Simulation summary

crystal, case, theory, magnetization integrated over the atomic spheres of the Mo at 119.91 fs [μ_B], magnetization integrated over the atomic spheres of the Mo at 149.33 fs [μ_B], magnetization integrated over the atomic spheres of the Mo at 188.56 fs [μ_B]
"molybdenum (100) (clean starting surface, added fluorine coverage 10.1 nm⁻²)", "recoil ejection of Mo from the surface, Mo launched straight out along the surface normal, E_recoil = 9.609 eV, 9×Mo-Mo + 2×Mo-F bonds, 1.43 Å under the highest atom, A = 0.79 nm², T = 0 K, one run", r2SCAN molecular dynamics, 4.29, 4.38, 4.53